DFT results

When the nitrogen recoil atom in boron nitride (hexagonal BN structure, bonded to 3 B, 192-atom cell at 0 K, at r2SCAN+rVV10's lattice, kicked about 3° off [-1010], 3° from pointing at a bonded neighbour, on a line that passes 0.1 Å from the B atom 1.4 Å ahead, one trajectory after a recoil of 88.7 eV) is calculated with r2SCAN molecular dynamics, the instantaneous KE of the primary recoil (t = 291.76 fs) is 0.26 eV.